Hf3Nb3Ir2 in Pmm2 was studied in HSE (remark: without LO-TO splitting), where its highest zone-center phonon frequency equals 289 cm⁻¹.
Within SevenNet-0 (machine-learned potential), monoclinic V2YO6 in C2/m (remark: doubtful: it relaxed to a cell whose proportions differ from the given one's by over 8%) is found to have a volume of 15.6 Å³ per atom.
Within r²SCAN, rhombohedral Al3InBAs5 in R3m (+2.25% shear strain between [11-20] and [1-100]) is found to have a mean distance to the nearest neighbour of 2.362 Å, a shortest distance from As to its first shell of neighbours of 2.079 Å and a longest distance from As to its first shell of neighbours of 2.616 Å.
Within r²SCAN, SrMnSb2 in P4/nmm (+1.5% biaxial strain in the (001) plane, other dimensions held) is found to have a calculated band gap of 0.00 eV.
Within HSE, tetragonal SnMgLi2S4 in I-4 is found to have a density of 2.666 g/cm³, a mean distance to the nearest neighbour of 2.416 Å, a lattice constant a of 5.673 Å, a lattice constant c of 11.04 Å and a mean distance from the Sn site to its 4 nearest neighbours of 2.397 Å.
Within SevenNet-l3i5 (machine-learned potential), orthorhombic AlPtYGe in Cmcm (remark: doubtful: it relaxed to a cell whose proportions differ from the given one's by over 8%) is found to have a shear modulus (Hill average) of 25.98 GPa, a Young's modulus (Hill average) of 72.04 GPa, a Poisson's ratio (Hill average) of 0.387, a longitudinal speed of sound in a polycrystal of 4.167 km/s, a transverse speed of sound in a polycrystal of 1.792 km/s and an elastic Debye temperature of 223.3 K.
rhombohedral SnCdO3 in R-3c (+1% biaxial strain in the (0001) plane) was studied in r²SCAN, where its onset of strong absorption (10 per μm) equals 3.259 eV, its reflectance at 589 nm equals 15.41 %, its refractive index at 589 nm equals 2.287, its extinction coefficient at 589 nm equals 0.097, its refractive index at 193 nm equals 2.257 and its extinction coefficient at 193 nm equals 0.787.
Within r²SCAN, cubic YNaRbCsCl6 in F-43m (-2.4% biaxial strain in the (001) plane, other dimensions held) is found to have a calculated band gap of 5.61 eV.
Within LDA, TaNb3S5Te3 in P3m1 is found to have a density of states within about 0.4 eV of the Fermi level of 0.698 states/eV per atom.
Within r²SCAN, monoclinic Bi3SbS3 in P21/m (-2% biaxial strain in the (100) plane) is found to have a hole mass (harmonic mean over directions) of 0.242 m_e, an energy relative to the unstrained cell of 6.020 meV/atom and a mean in-plane stress, positive in tension of -1.552 GPa.
tetragonal ScLaMg6 in P4/mmm was studied in WC, where its volume equals 23.9 Å³ per atom.
rhombohedral V2CAs2 in R-3m (-0.75% biaxial strain in the (0001) plane) was studied in r²SCAN+D3(BJ), where its volume equals 14.4 Å³ per atom.